Computed values

DFT-HSE06 run on rutile GeO2 (space group P4_2/mnm, #136), Ba_Ge defect finished: distance from the Ba atom to its nearest neighbour, O (charge -2) = 2.22 Å, displacement of the Ba atom from the lattice site (charge -2) = 0.50 Å